First-principles data

Formula  Symmetry  System  Method  Remark  Result
Y2OSeF2  R-3m  -  HSE  -  calculated smallest valence-to-conduction band gap at the same k-point 3.883 eV
KZnAuSe2 (potassium zinc gold selenide)  Cmme  -  r²SCAN  -  average electron effective mass 0.35 m₀
Ca2Nb2O7 (calcium niobium oxide)  C2/m  -  HSE  -  calculated smallest valence-to-conduction band gap at the same k-point 5.806 eV
Zr2Se3Te  P-6m2  -  r²SCAN+rVV10  -  calculated energy gap 0.0 eV
Cu2InGaSe4  I-4  +2% uniaxial strain along [110], other dimensions held  r²SCAN  without LO-TO splitting  highest Γ-point phonon frequency 227 1/cm
RbRhF6 (rubidium rhodium fluoride)  R-3m  -  r²SCAN+rVV10  -  maximum spin magnetic moment on a single atom 1.119 Bohr magnetons
MnNiPtAl intermetallic  F-43m  -  WC  -  density of electronic states g(E) within roughly 0.2 eV on either side of the Fermi level 0.590 states/eV per atom; ⟨vF⟩ 5.031 10⁵ m/s; spin polarization near the Fermi level -29.79 %; maximum spin magnetic moment on a single atom 3.487 Bohr magnetons
Ca2HfZrSb3P  Pm  -  PET-MAD-S 1.6 (machine-learned potential)  -  transverse wave speed cT in a polycrystalline solid 2.584 km/s; Debye temperature ΘD from the average sound velocity 287.3 K